Calculated properties

Er$_{2}$VO$_{5}$ [Pnma, #62], temperature: 300 | Boltzmann equation in PET-OMat, on a structure that the potential relaxed and DFT didn't (remark: without scattering by spins) | mean lattice thermal conductivity at 300 K by the Boltzmann equation in a learned potential: 5.26 W/(m K) | lattice thermal conductivity in its best direction at 300 K by the Boltzmann equation in a learned potential: 7.34 W/(m K) | lattice thermal conductivity in its worst direction at 300 K by the Boltzmann equation in a learned potential: 3.39 W/(m K) | ratio of the best direction's lattice thermal conductivity to the worst's at 300 K by the Boltzmann equation in a learned potential: 2.17 | mean lattice thermal conductivity with one isotope of each element at 300 K by the Boltzmann equation in a learned potential: 5.27 W/(m K) | lattice thermal conductivity along a at 300 K by the Boltzmann equation in a learned potential: 3.39 W/(m K)
SrTiPd$_{2}$Sb$_{2}$ [I$\bar{4}$2d, #122], temperature: 300 | Boltzmann equation in PET-MAD, on a structure that the potential relaxed and DFT didn't | mean lattice thermal conductivity at 300 K by the Boltzmann equation in a learned potential: 0.66 W/(m K) | lattice thermal conductivity in its best direction at 300 K by the Boltzmann equation in a learned potential: 0.75 W/(m K) | lattice thermal conductivity in its worst direction at 300 K by the Boltzmann equation in a learned potential: 0.62 W/(m K) | ratio of the best direction's lattice thermal conductivity to the worst's at 300 K by the Boltzmann equation in a learned potential: 1.21 | mean lattice thermal conductivity with one isotope of each element at 300 K by the Boltzmann equation in a learned potential: 0.66 W/(m K) | mean width of the phonons, as a share of their frequency, at 300 K by the Boltzmann equation in a learned potential: 4.90 %
Ca2Pt3O8 [C2/m], temperature: 300 | Boltzmann equation in PET-MAD, on a structure that the potential relaxed and DFT didn't | mean lattice thermal conductivity at 300 K by the Boltzmann equation in a learned potential: 14.35 W/(m K) | lattice thermal conductivity in its best direction at 300 K by the Boltzmann equation in a learned potential: 18.37 W/(m K) | lattice thermal conductivity in its worst direction at 300 K by the Boltzmann equation in a learned potential: 7.34 W/(m K) | ratio of the best direction's lattice thermal conductivity to the worst's at 300 K by the Boltzmann equation in a learned potential: 2.50 | mean lattice thermal conductivity with one isotope of each element at 300 K by the Boltzmann equation in a learned potential: 14.47 W/(m K) | mean width of the phonons, as a share of their frequency, at 300 K by the Boltzmann equation in a learned potential: 0.81 %
Zn3P2O8 [C2/c], temperature: 300 | Boltzmann equation in PET-MAD, on a structure that the potential relaxed and DFT didn't | mean lattice thermal conductivity at 300 K by the Boltzmann equation in a learned potential: 1.91 W/(m K) | lattice thermal conductivity in its best direction at 300 K by the Boltzmann equation in a learned potential: 2.19 W/(m K) | lattice thermal conductivity in its worst direction at 300 K by the Boltzmann equation in a learned potential: 1.44 W/(m K) | ratio of the best direction's lattice thermal conductivity to the worst's at 300 K by the Boltzmann equation in a learned potential: 1.52 | mean lattice thermal conductivity with one isotope of each element at 300 K by the Boltzmann equation in a learned potential: 1.92 W/(m K) | mean width of the phonons, as a share of their frequency, at 300 K by the Boltzmann equation in a learned potential: 3.48 %
LiGaGe$_{2}$N$_{4}$ [I$\bar{4}$2m, #121], temperature: 300 | Boltzmann equation in PET-MAD, on a structure that the potential relaxed and DFT didn't | mean lattice thermal conductivity at 300 K by the Boltzmann equation in a learned potential: 72.84 W/(m K) | lattice thermal conductivity in its best direction at 300 K by the Boltzmann equation in a learned potential: 74.52 W/(m K) | lattice thermal conductivity in its worst direction at 300 K by the Boltzmann equation in a learned potential: 69.48 W/(m K) | ratio of the best direction's lattice thermal conductivity to the worst's at 300 K by the Boltzmann equation in a learned potential: 1.07 | mean lattice thermal conductivity with one isotope of each element at 300 K by the Boltzmann equation in a learned potential: 82.76 W/(m K) | mean width of the phonons, as a share of their frequency, at 300 K by the Boltzmann equation in a learned potential: 0.31 %
defect chalcopyrite CdAl2Te4 [I-4], temperature: 300 | Boltzmann equation in PET-MAD, on a structure that the potential relaxed and DFT didn't | mean lattice thermal conductivity at 300 K by the Boltzmann equation in a learned potential: 3.76 W/(m K) | lattice thermal conductivity in its best direction at 300 K by the Boltzmann equation in a learned potential: 4.07 W/(m K) | lattice thermal conductivity in its worst direction at 300 K by the Boltzmann equation in a learned potential: 3.61 W/(m K) | ratio of the best direction's lattice thermal conductivity to the worst's at 300 K by the Boltzmann equation in a learned potential: 1.13 | mean lattice thermal conductivity with one isotope of each element at 300 K by the Boltzmann equation in a learned potential: 3.83 W/(m K) | mean width of the phonons, as a share of their frequency, at 300 K by the Boltzmann equation in a learned potential: 0.90 %
AgCuO$_{2}$ [P2$_{1}$/c, #14], temperature: 300 | Boltzmann equation in PET-MAD, on a structure that the potential relaxed and DFT didn't (remark: without scattering by electrons) | mean lattice thermal conductivity at 300 K by the Boltzmann equation in a learned potential: 10.34 W/(m K) | lattice thermal conductivity in its best direction at 300 K by the Boltzmann equation in a learned potential: 13.27 W/(m K) | lattice thermal conductivity in its worst direction at 300 K by the Boltzmann equation in a learned potential: 8.20 W/(m K) | ratio of the best direction's lattice thermal conductivity to the worst's at 300 K by the Boltzmann equation in a learned potential: 1.62 | mean lattice thermal conductivity with one isotope of each element at 300 K by the Boltzmann equation in a learned potential: 10.51 W/(m K) | lattice thermal conductivity along a at 300 K by the Boltzmann equation in a learned potential: 11.29 W/(m K)
RbBaSb [Pnma, #62], temperature: 300 | Boltzmann equation in PET-MAD, on a structure that the potential relaxed and DFT didn't | mean lattice thermal conductivity at 300 K by the Boltzmann equation in a learned potential: 0.75 W/(m K) | lattice thermal conductivity in its best direction at 300 K by the Boltzmann equation in a learned potential: 0.80 W/(m K) | lattice thermal conductivity in its worst direction at 300 K by the Boltzmann equation in a learned potential: 0.69 W/(m K) | ratio of the best direction's lattice thermal conductivity to the worst's at 300 K by the Boltzmann equation in a learned potential: 1.16 | mean lattice thermal conductivity with one isotope of each element at 300 K by the Boltzmann equation in a learned potential: 0.75 W/(m K) | mean width of the phonons, as a share of their frequency, at 300 K by the Boltzmann equation in a learned potential: 3.20 %
Ga3AsTe3 [Amm2], temperature: 300 | Boltzmann equation in PET-MAD, on a structure that the potential relaxed and DFT didn't | mean lattice thermal conductivity at 300 K by the Boltzmann equation in a learned potential: 2.52 W/(m K) | lattice thermal conductivity in its best direction at 300 K by the Boltzmann equation in a learned potential: 4.23 W/(m K) | lattice thermal conductivity in its worst direction at 300 K by the Boltzmann equation in a learned potential: 1.37 W/(m K) | ratio of the best direction's lattice thermal conductivity to the worst's at 300 K by the Boltzmann equation in a learned potential: 3.08 | mean lattice thermal conductivity with one isotope of each element at 300 K by the Boltzmann equation in a learned potential: 2.55 W/(m K) | mean width of the phonons, as a share of their frequency, at 300 K by the Boltzmann equation in a learned potential: 1.70 %
Lu5Y5Ni8Au2Sn2Bi6Sb2 [I-4], temperature: 300 | Boltzmann equation in PET-MAD, on a structure that the potential relaxed and DFT didn't | mean lattice thermal conductivity at 300 K by the Boltzmann equation in a learned potential: 1.81 W/(m K) | lattice thermal conductivity in its best direction at 300 K by the Boltzmann equation in a learned potential: 1.95 W/(m K) | lattice thermal conductivity in its worst direction at 300 K by the Boltzmann equation in a learned potential: 1.73 W/(m K) | ratio of the best direction's lattice thermal conductivity to the worst's at 300 K by the Boltzmann equation in a learned potential: 1.13 | mean lattice thermal conductivity with one isotope of each element at 300 K by the Boltzmann equation in a learned potential: 1.81 W/(m K) | mean width of the phonons, as a share of their frequency, at 300 K by the Boltzmann equation in a learned potential: 1.20 %
Cs2MgCd2Te4 [Ibam], temperature: 300 | Boltzmann equation in PET-MAD, on a structure that the potential relaxed and DFT didn't | mean lattice thermal conductivity at 300 K by the Boltzmann equation in a learned potential: 0.45 W/(m K) | lattice thermal conductivity in its best direction at 300 K by the Boltzmann equation in a learned potential: 0.49 W/(m K) | lattice thermal conductivity in its worst direction at 300 K by the Boltzmann equation in a learned potential: 0.37 W/(m K) | ratio of the best direction's lattice thermal conductivity to the worst's at 300 K by the Boltzmann equation in a learned potential: 1.33 | mean lattice thermal conductivity with one isotope of each element at 300 K by the Boltzmann equation in a learned potential: 0.45 W/(m K) | mean width of the phonons, as a share of their frequency, at 300 K by the Boltzmann equation in a learned potential: 3.85 %
NaCuO2 [C2/m], temperature: 300 | Boltzmann equation in PET-MAD, on a structure that the potential relaxed and DFT didn't | mean lattice thermal conductivity at 300 K by the Boltzmann equation in a learned potential: 16.93 W/(m K) | lattice thermal conductivity in its best direction at 300 K by the Boltzmann equation in a learned potential: 35.33 W/(m K) | lattice thermal conductivity in its worst direction at 300 K by the Boltzmann equation in a learned potential: 5.75 W/(m K) | ratio of the best direction's lattice thermal conductivity to the worst's at 300 K by the Boltzmann equation in a learned potential: 6.15 | mean lattice thermal conductivity with one isotope of each element at 300 K by the Boltzmann equation in a learned potential: 17.06 W/(m K) | mean width of the phonons, as a share of their frequency, at 300 K by the Boltzmann equation in a learned potential: 2.05 %
KBiTeSe [R3m, #160], temperature: 300 | Boltzmann equation in PET-MAD, on a structure that the potential relaxed and DFT didn't | mean lattice thermal conductivity at 300 K by the Boltzmann equation in a learned potential: 1.13 W/(m K) | lattice thermal conductivity in its best direction at 300 K by the Boltzmann equation in a learned potential: 1.30 W/(m K) | lattice thermal conductivity in its worst direction at 300 K by the Boltzmann equation in a learned potential: 0.78 W/(m K) | ratio of the best direction's lattice thermal conductivity to the worst's at 300 K by the Boltzmann equation in a learned potential: 1.66 | mean lattice thermal conductivity with one isotope of each element at 300 K by the Boltzmann equation in a learned potential: 1.13 W/(m K) | mean width of the phonons, as a share of their frequency, at 300 K by the Boltzmann equation in a learned potential: 5.75 %
Cs$_{3}$BiTe$_{3}$ [P2$_{1}$3, #198], temperature: 300 | Boltzmann equation in PET-MAD, on a structure that the potential relaxed and DFT didn't | mean lattice thermal conductivity at 300 K by the Boltzmann equation in a learned potential: 0.15 W/(m K) | lattice thermal conductivity in its best direction at 300 K by the Boltzmann equation in a learned potential: 0.15 W/(m K) | lattice thermal conductivity in its worst direction at 300 K by the Boltzmann equation in a learned potential: 0.15 W/(m K) | ratio of the best direction's lattice thermal conductivity to the worst's at 300 K by the Boltzmann equation in a learned potential: 1.00 | mean lattice thermal conductivity with one isotope of each element at 300 K by the Boltzmann equation in a learned potential: 0.15 W/(m K) | mean width of the phonons, as a share of their frequency, at 300 K by the Boltzmann equation in a learned potential: 6.37 %
CuBeO$_{2}$ [P4$_{2}$/mmc, #131], temperature: 300 | Boltzmann equation in PET-MAD, on a structure that the potential relaxed and DFT didn't | mean lattice thermal conductivity at 300 K by the Boltzmann equation in a learned potential: 50.03 W/(m K) | lattice thermal conductivity in its best direction at 300 K by the Boltzmann equation in a learned potential: 56.01 W/(m K) | lattice thermal conductivity in its worst direction at 300 K by the Boltzmann equation in a learned potential: 38.07 W/(m K) | ratio of the best direction's lattice thermal conductivity to the worst's at 300 K by the Boltzmann equation in a learned potential: 1.47 | mean lattice thermal conductivity with one isotope of each element at 300 K by the Boltzmann equation in a learned potential: 51.99 W/(m K) | mean width of the phonons, as a share of their frequency, at 300 K by the Boltzmann equation in a learned potential: 0.73 %
zinc-blende ZnS, temperature: 300 | Boltzmann equation in PET-MAD, on a structure that the potential relaxed and DFT didn't | mean lattice thermal conductivity at 300 K by the Boltzmann equation in a learned potential: 44.64 W/(m K) | lattice thermal conductivity in its best direction at 300 K by the Boltzmann equation in a learned potential: 44.64 W/(m K) | lattice thermal conductivity in its worst direction at 300 K by the Boltzmann equation in a learned potential: 44.64 W/(m K) | ratio of the best direction's lattice thermal conductivity to the worst's at 300 K by the Boltzmann equation in a learned potential: 1.00 | mean lattice thermal conductivity with one isotope of each element at 300 K by the Boltzmann equation in a learned potential: 51.23 W/(m K) | mean width of the phonons, as a share of their frequency, at 300 K by the Boltzmann equation in a learned potential: 1.84 %; vs measured: thermal conductivity = 0.27 W/(cm K), or 27 W/(m K) (cubic, 300 K)
TlCuO [I41/a], temperature: 300 | Boltzmann equation in PET-MAD, on a structure that the potential relaxed and DFT didn't | mean lattice thermal conductivity at 300 K by the Boltzmann equation in a learned potential: 0.47 W/(m K) | mean lattice thermal conductivity with one isotope of each element at 300 K by the Boltzmann equation in a learned potential: 0.47 W/(m K) | mean width of the phonons, as a share of their frequency, at 300 K by the Boltzmann equation in a learned potential: 6.46 % | share of the lattice thermal conductivity that is tunnelling between modes at 300 K by the Boltzmann equation in a learned potential: 37.87 % | share of the heat-carrying phonons' scattering that is by four-phonon collisions at 300 K by the Boltzmann equation in a learned potential: 24.4 % | free path beyond which half of the heat is carried at 300 K by the Boltzmann equation in a learned potential: 4.9 nm
Sr$_{8}$O$_{7}$S [Fm$\bar{3}$m, #225], temperature: 300 | Boltzmann equation in PET-MAD, on a structure that the potential relaxed and DFT didn't | mean lattice thermal conductivity at 300 K by the Boltzmann equation in a learned potential: 2.84 W/(m K) | lattice thermal conductivity in its best direction at 300 K by the Boltzmann equation in a learned potential: 2.84 W/(m K) | lattice thermal conductivity in its worst direction at 300 K by the Boltzmann equation in a learned potential: 2.84 W/(m K) | ratio of the best direction's lattice thermal conductivity to the worst's at 300 K by the Boltzmann equation in a learned potential: 1.00 | mean lattice thermal conductivity with one isotope of each element at 300 K by the Boltzmann equation in a learned potential: 2.85 W/(m K) | mean width of the phonons, as a share of their frequency, at 300 K by the Boltzmann equation in a learned potential: 6.18 %
Rb$_{2}$KInBi$_{2}$ [Ibam, #72], temperature: 300 | Boltzmann equation in PET-MAD, on a structure that the potential relaxed and DFT didn't | mean lattice thermal conductivity at 300 K by the Boltzmann equation in a learned potential: 0.53 W/(m K) | lattice thermal conductivity in its best direction at 300 K by the Boltzmann equation in a learned potential: 0.75 W/(m K) | lattice thermal conductivity in its worst direction at 300 K by the Boltzmann equation in a learned potential: 0.36 W/(m K) | ratio of the best direction's lattice thermal conductivity to the worst's at 300 K by the Boltzmann equation in a learned potential: 2.07 | mean lattice thermal conductivity with one isotope of each element at 300 K by the Boltzmann equation in a learned potential: 0.53 W/(m K) | mean width of the phonons, as a share of their frequency, at 300 K by the Boltzmann equation in a learned potential: 3.20 %
AlOF [Pnma, #62], temperature: 300 | Boltzmann equation in PET-MAD, on a structure that the potential relaxed and DFT didn't | mean lattice thermal conductivity at 300 K by the Boltzmann equation in a learned potential: 6.24 W/(m K) | lattice thermal conductivity in its best direction at 300 K by the Boltzmann equation in a learned potential: 6.89 W/(m K) | lattice thermal conductivity in its worst direction at 300 K by the Boltzmann equation in a learned potential: 5.00 W/(m K) | ratio of the best direction's lattice thermal conductivity to the worst's at 300 K by the Boltzmann equation in a learned potential: 1.38 | mean lattice thermal conductivity with one isotope of each element at 300 K by the Boltzmann equation in a learned potential: 6.25 W/(m K) | mean width of the phonons, as a share of their frequency, at 300 K by the Boltzmann equation in a learned potential: 1.46 %
ZnNiO3 [R-3], temperature: 300 | Boltzmann equation in PET-MAD, on a structure that the potential relaxed and DFT didn't | mean lattice thermal conductivity at 300 K by the Boltzmann equation in a learned potential: 10.58 W/(m K) | lattice thermal conductivity in its best direction at 300 K by the Boltzmann equation in a learned potential: 11.82 W/(m K) | lattice thermal conductivity in its worst direction at 300 K by the Boltzmann equation in a learned potential: 8.10 W/(m K) | ratio of the best direction's lattice thermal conductivity to the worst's at 300 K by the Boltzmann equation in a learned potential: 1.46 | mean lattice thermal conductivity with one isotope of each element at 300 K by the Boltzmann equation in a learned potential: 10.83 W/(m K) | mean width of the phonons, as a share of their frequency, at 300 K by the Boltzmann equation in a learned potential: 1.29 %
Li$_{2}$CuVS$_{4}$ [P$\bar{4}$2m, #111], temperature: 300 | Boltzmann equation in PET-MAD, on a structure that the potential relaxed and DFT didn't | mean lattice thermal conductivity at 300 K by the Boltzmann equation in a learned potential: 5.46 W/(m K) | lattice thermal conductivity in its best direction at 300 K by the Boltzmann equation in a learned potential: 9.98 W/(m K) | lattice thermal conductivity in its worst direction at 300 K by the Boltzmann equation in a learned potential: 3.20 W/(m K) | ratio of the best direction's lattice thermal conductivity to the worst's at 300 K by the Boltzmann equation in a learned potential: 3.12 | mean lattice thermal conductivity with one isotope of each element at 300 K by the Boltzmann equation in a learned potential: 5.50 W/(m K) | mean width of the phonons, as a share of their frequency, at 300 K by the Boltzmann equation in a learned potential: 2.53 %
VAsO$_{5}$ [P4/n, #85], temperature: 300 | Boltzmann equation in PET-MAD, on a structure that the potential relaxed and DFT didn't | mean lattice thermal conductivity at 300 K by the Boltzmann equation in a learned potential: 8.30 W/(m K) | lattice thermal conductivity in its best direction at 300 K by the Boltzmann equation in a learned potential: 10.98 W/(m K) | lattice thermal conductivity in its worst direction at 300 K by the Boltzmann equation in a learned potential: 2.96 W/(m K) | ratio of the best direction's lattice thermal conductivity to the worst's at 300 K by the Boltzmann equation in a learned potential: 3.71 | mean lattice thermal conductivity with one isotope of each element at 300 K by the Boltzmann equation in a learned potential: 8.32 W/(m K) | mean width of the phonons, as a share of their frequency, at 300 K by the Boltzmann equation in a learned potential: 1.76 %
SiO$_{2}$ [I$\bar{4}$2d, #122], temperature: 300 | Boltzmann equation in PET-MAD, on a structure that the potential relaxed and DFT didn't | mean lattice thermal conductivity at 300 K by the Boltzmann equation in a learned potential: 13.08 W/(m K) | lattice thermal conductivity in its best direction at 300 K by the Boltzmann equation in a learned potential: 14.06 W/(m K) | lattice thermal conductivity in its worst direction at 300 K by the Boltzmann equation in a learned potential: 11.10 W/(m K) | ratio of the best direction's lattice thermal conductivity to the worst's at 300 K by the Boltzmann equation in a learned potential: 1.27 | mean lattice thermal conductivity with one isotope of each element at 300 K by the Boltzmann equation in a learned potential: 13.10 W/(m K) | mean width of the phonons, as a share of their frequency, at 300 K by the Boltzmann equation in a learned potential: 2.44 %; vs measured: SiO2 (amorphous, vitreous silica): thermal conductivity = 1.4 W/(m K) (298 K)
CuAlO2 [R-3m], temperature: 300 | Boltzmann equation in PET-MAD, on a structure that the potential relaxed and DFT didn't | mean lattice thermal conductivity at 300 K by the Boltzmann equation in a learned potential: 57.89 W/(m K) | lattice thermal conductivity in its best direction at 300 K by the Boltzmann equation in a learned potential: 70.92 W/(m K) | lattice thermal conductivity in its worst direction at 300 K by the Boltzmann equation in a learned potential: 51.37 W/(m K) | ratio of the best direction's lattice thermal conductivity to the worst's at 300 K by the Boltzmann equation in a learned potential: 1.38 | mean lattice thermal conductivity with one isotope of each element at 300 K by the Boltzmann equation in a learned potential: 58.94 W/(m K) | mean width of the phonons, as a share of their frequency, at 300 K by the Boltzmann equation in a learned potential: 1.27 %; vs measured: thermal conductivity = 3.5 W/(m K) (delafossite, 298 K)
Cu3FeRh2O6 [P-3m1], temperature: 300 | Boltzmann equation in PET-OMat, on a structure that the potential relaxed and DFT didn't | mean lattice thermal conductivity at 300 K by the Boltzmann equation in a learned potential: 27.40 W/(m K) | lattice thermal conductivity in its best direction at 300 K by the Boltzmann equation in a learned potential: 29.61 W/(m K) | lattice thermal conductivity in its worst direction at 300 K by the Boltzmann equation in a learned potential: 26.30 W/(m K) | ratio of the best direction's lattice thermal conductivity to the worst's at 300 K by the Boltzmann equation in a learned potential: 1.13 | mean lattice thermal conductivity with one isotope of each element at 300 K by the Boltzmann equation in a learned potential: 28.16 W/(m K) | mean width of the phonons, as a share of their frequency, at 300 K by the Boltzmann equation in a learned potential: 2.64 %
ZrO2 [P42/mnm], temperature: 300 | Boltzmann equation in PET-MAD, on a structure that the potential relaxed and DFT didn't | mean lattice thermal conductivity at 300 K by the Boltzmann equation in a learned potential: 17.31 W/(m K) | lattice thermal conductivity in its best direction at 300 K by the Boltzmann equation in a learned potential: 21.39 W/(m K) | lattice thermal conductivity in its worst direction at 300 K by the Boltzmann equation in a learned potential: 15.27 W/(m K) | ratio of the best direction's lattice thermal conductivity to the worst's at 300 K by the Boltzmann equation in a learned potential: 1.40 | mean lattice thermal conductivity with one isotope of each element at 300 K by the Boltzmann equation in a learned potential: 17.57 W/(m K) | mean width of the phonons, as a share of their frequency, at 300 K by the Boltzmann equation in a learned potential: 2.15 %; vs measured: ZrO2 (phase not stated): thermal conductivity = 0.0195 W/(cm K) (ceramic, 298 K)
Mn2TiO6 [P-31m], temperature: 300 | Boltzmann equation in PET-OMat, on a structure that the potential relaxed and DFT didn't | mean lattice thermal conductivity at 300 K by the Boltzmann equation in a learned potential: 9.21 W/(m K) | lattice thermal conductivity in its best direction at 300 K by the Boltzmann equation in a learned potential: 9.69 W/(m K) | lattice thermal conductivity in its worst direction at 300 K by the Boltzmann equation in a learned potential: 8.25 W/(m K) | ratio of the best direction's lattice thermal conductivity to the worst's at 300 K by the Boltzmann equation in a learned potential: 1.17 | mean lattice thermal conductivity with one isotope of each element at 300 K by the Boltzmann equation in a learned potential: 9.25 W/(m K) | mean width of the phonons, as a share of their frequency, at 300 K by the Boltzmann equation in a learned potential: 1.60 %
LuHfZr4GeTaO16 [P2221], temperature: 300 | Boltzmann equation in PET-MAD, on a structure that the potential relaxed and DFT didn't | mean lattice thermal conductivity at 300 K by the Boltzmann equation in a learned potential: 2.01 W/(m K) | lattice thermal conductivity in its best direction at 300 K by the Boltzmann equation in a learned potential: 2.62 W/(m K) | lattice thermal conductivity in its worst direction at 300 K by the Boltzmann equation in a learned potential: 1.46 W/(m K) | ratio of the best direction's lattice thermal conductivity to the worst's at 300 K by the Boltzmann equation in a learned potential: 1.80 | mean lattice thermal conductivity with one isotope of each element at 300 K by the Boltzmann equation in a learned potential: 2.03 W/(m K) | mean width of the phonons, as a share of their frequency, at 300 K by the Boltzmann equation in a learned potential: 2.67 %
HgGa2GeAs4 [I-42m], temperature: 300, grain: 50 | Boltzmann equation in PET-MAD, on a structure that the potential relaxed and DFT didn't | mean lattice thermal conductivity at 300 K by the Boltzmann equation in a learned potential: 7.12 W/(m K) | lattice thermal conductivity in its best direction at 300 K by the Boltzmann equation in a learned potential: 7.42 W/(m K) | lattice thermal conductivity in its worst direction at 300 K by the Boltzmann equation in a learned potential: 6.54 W/(m K) | ratio of the best direction's lattice thermal conductivity to the worst's at 300 K by the Boltzmann equation in a learned potential: 1.13 | mean lattice thermal conductivity with one isotope of each element at 300 K by the Boltzmann equation in a learned potential: 7.20 W/(m K) | mean width of the phonons, as a share of their frequency, at 300 K by the Boltzmann equation in a learned potential: 1.09 %
HfSn2O6 [P42/mnm], temperature: 300 | Boltzmann equation in PET-MAD, on a structure that the potential relaxed and DFT didn't | mean lattice thermal conductivity at 300 K by the Boltzmann equation in a learned potential: 25.30 W/(m K) | lattice thermal conductivity in its best direction at 300 K by the Boltzmann equation in a learned potential: 26.61 W/(m K) | lattice thermal conductivity in its worst direction at 300 K by the Boltzmann equation in a learned potential: 24.65 W/(m K) | ratio of the best direction's lattice thermal conductivity to the worst's at 300 K by the Boltzmann equation in a learned potential: 1.08 | mean lattice thermal conductivity with one isotope of each element at 300 K by the Boltzmann equation in a learned potential: 26.01 W/(m K) | mean width of the phonons, as a share of their frequency, at 300 K by the Boltzmann equation in a learned potential: 0.89 %
Cs$_{5}$AlO$_{4}$ [P2$_{1}$/c, #14], temperature: 300 | Boltzmann equation in PET-MAD, on a structure that the potential relaxed and DFT didn't | mean lattice thermal conductivity at 300 K by the Boltzmann equation in a learned potential: 0.42 W/(m K) | lattice thermal conductivity in its best direction at 300 K by the Boltzmann equation in a learned potential: 0.45 W/(m K) | lattice thermal conductivity in its worst direction at 300 K by the Boltzmann equation in a learned potential: 0.37 W/(m K) | ratio of the best direction's lattice thermal conductivity to the worst's at 300 K by the Boltzmann equation in a learned potential: 1.20 | mean lattice thermal conductivity with one isotope of each element at 300 K by the Boltzmann equation in a learned potential: 0.42 W/(m K) | mean width of the phonons, as a share of their frequency, at 300 K by the Boltzmann equation in a learned potential: 6.75 %